r2SCAN+D3(BJ) predicts that InGa₃TeSe₃ in P3m1, #156 has a calculated widest gap near the Fermi level of 0.280 eV and a calculated gap between filled and empty levels of 0.280 eV.